According to r²SCAN+rVV10, a top Al atom (originally bonded to 6 F) carrying 2 CH3CN on α-AlF3(01-12) at its sixfold site (1.92 nm² cell) (remark: a state may be metastable) has a Bader charge of the Al atom of 2.63 e, a total Bader charge of the ligands of 0.10 e, an outward displacement of the Al atom of 1.40 Å, a length of the Al atom's shortest bond to the surface of 1.76 Å and a number of the Al atom's remaining bonds to the surface of 3.